With HSE12s+SOC, we obtain for In₄BAs₂PSb₂ in Cm, monoclinic a cell volume per atom of 27 Å³/atom.

Calculations on CuCdGaS₃ in Cm, monoclinic with PBEsol (remark: doubtful: the gap is so narrow that the bands may be inverted) yield a direction-averaged hole mass m_h (harmonic mean) of 0.196 m₀.

Calculations on RhGa₂In in I4̄m2, tetragonal with HSE06 yield a calculated band gap of 0.0 eV.

With r²SCAN, we obtain for Li₃PTeSe₃ in Cm, monoclinic (biaxial ε_∥ = +0.75%, (100) plane) a cell volume per atom of 25 Å³/atom.

With PBEsol, we obtain for BeO₂ in Pa3̄, cubic (remark: without LO-TO splitting) a highest-frequency Γ mode without LO–TO splitting of 939 cm⁻¹.

With PET-MAD-S 1.6 (machine-learned potential), we obtain for MgSc₂Ta in Cmmm, orthorhombic an isotropic shear modulus μ (Hill approximation) of 38.20 GPa, a polycrystalline Young's modulus (Hill) of 93.88 GPa, a Voigt-Reuss-Hill Poisson ratio ν_VRH of 0.229, an aggregate compressional wave velocity V_P of 4.414 km s⁻¹, a polycrystalline transverse sound velocity of 2.618 km s⁻¹ and a θ_D from elastic constants of 308.1 K.

With PET-OMat-S (machine-learned potential), we obtain for Al₄PAs₂Sb in I4̄2m, tetragonal an enthalpy of formation of -0.4 eV atom⁻¹.

With HSE06, we obtain for ZrSi₂C₃ in I4̄m2, tetragonal (remark: doubtful: it includes the strain energy of another functional's geometry) an enthalpy of formation of -0.1 eV atom⁻¹.